Computed values

According to PBEsol+DMFT, the tetragonal NiCaAsN(100) surface (No. 129) (7.3 Å thin film) has a largest lasting magnetic moment of any d shell in the paramagnetic regime of 0.019 μB, a largest instantaneous d-shell moment m_inst of 0.736 μB and a quasiparticle mass enhancement of 1.027.